Computed values

Compound  Space group  System  Theory  Remark  Result
Na2RbBO3  Pmmn  hole carriers  r2SCAN + SOC  -  Seebeck coefficient at 600 K (doping 1e+18 per cm³) 752 μV/K; Seebeck coefficient at 600 K (doping 1e+19 per cm³) 554 μV/K; Seebeck coefficient at 600 K (doping 1e+20 per cm³) 357 μV/K; Seebeck coefficient at 600 K (doping 1e+21 per cm³) 172 μV/K
Mn3Ga2O8  C2/m  at 300 K  r2SCAN+U  -  frequency below which heat is carried in 100 nm grains (50%) 95 cm-1; frequency below which heat is carried in 100 nm grains (90%) 301 cm-1
sodalite-type Mg4P6N12S  -  hole carriers  HSE06 + SOC  The holes are so heavy that they may hop rather than move in bands, which the calculation assumes  Seebeck coefficient at 900 K (doping 1e+18 per cm³) 876 μV/K; Seebeck coefficient at 900 K (doping 1e+19 per cm³) 677 μV/K; Seebeck coefficient at 900 K (doping 1e+20 per cm³) 479 μV/K; Seebeck coefficient at 900 K (doping 1e+21 per cm³) 279 μV/K
alpha-quartz silicon dioxide  P3221  Si 2p3/2 level  HSE06  -  binding energy from the valence band top 98.83 eV
V4Ba2Te3O18  C2/c  -  HSE06  -  electronic permittivity 3.79; refractive index 1.95; birefringence 0.138; reflectance below the gap 0.103; electronic polarisability 47.5 Å³ per formula unit
strontium pyroantimonate weberite  -  -  r2SCAN  -  rms displacement along one axis at 0 K (Sr) 0.041 Å; rms displacement along one axis at 0 K (Sb) 0.028 Å; rms displacement along one axis at 0 K (O) 0.055 Å
SnWO4  P213  -  r2SCAN  signs depend on the cell's orientation  ions' part of the Pockels coefficient (r41) -0.23 pm/V
UCoTlS3  Cmcm  at a temperature of 300 K  r2SCAN  -  median free path (heat carriers) 5.9 nm; median speed (heat carriers) 1.5 km/s; median lifetime (heat carriers) 3.9 ps